First-principles data

We ran r²SCAN on trinickel silicide (Pm3̄m) (L1₂, (111) plane, [112̄] shear direction, other stresses zero) (remark: past the first instability in r2SCAN) and found that its bond distance r_Ni–Si (bond with the largest elongation, shear strain 21%) is 2.722 Å.